[HSE06 ΔSCF on r2SCAN+rVV10 geometries] dried amorphous SiO2, with strained, exposed Si and 1.4 free OH per nm², C atom (in C8H11O2Si; bonded to 2 C and Si) of reacted SiPh(OMe)3 (split into C8H11O2Si (on O) and CH3O (on Si)), coverage 0.69 per nm² (remark: not checked against measurements; one small patch, and a learned potential made the glass; the surface is metastable, as it has a lower form; other products may be lower): core-level C 1s binding-energy shift (relative to C bonded to 2 C and Si in gaseous SiPh(OMe)3) = -0.57 eV
[PBEsol ΔSCF on r2SCAN+rVV10 geometries] amorphous HfO2 with 6.7 OH per nm², C atom (bonded to O and 2 C) of intact adsorbed hexafluoroacetylacetone (enol), coverage 0.84 per nm² (remark: not checked against measurements; one small patch, and a learned potential made the glass; at best metastable, as a reacted form is lower; a bond of the surface opens): C 1s BE shift from the C site in an isolated Hhfac molecule coordinated to O and 2 C (adjacent non-hydrogen atoms at 1.23, 1.43 and 1.54 Å) = -2.59 eV
[r2SCAN ΔSCF on r2SCAN+rVV10 geometries] adsorbate-free Ru (0001) facet, C atom (in C2H6N; bonded to 3 H and N; C-N 1.45 Å) of the adsorbed product of the step Ta(NMe2)5 → Ta(NMe2)4* + NMe2*, θ = 0.99 nm⁻² (remark: not checked against measurements; the product may have lower forms): shift in carbon 1s binding energy from that of carbon bonded to 3 H and N in gaseous pentakis(dimethylamino)tantalum, after addition of the adsorbate-free surface's work function = 0.15 eV, initial-state part of the C 1s shift (relative to C bonded to 3 H and N in gaseous Ta(NMe2)5, after adding the adsorbate-free surface's work function) = 2.61 eV, final-state (screening) part of the C 1s shift (relative to C bonded to 3 H and N in gaseous Ta(NMe2)5, after adding the adsorbate-free surface's work function) = -2.46 eV